{"formula": "Sc3SnO", "sg": "P4/mbm", "xc": "r2SCAN", "enthalpy of formation [eV atom⁻¹]": -1.63}
{"formula": "TaSe₄", "sg": "P4/mcc, no. 124", "xc": "r2SCAN+rVV10", "bulk modulus [GPa]": 60}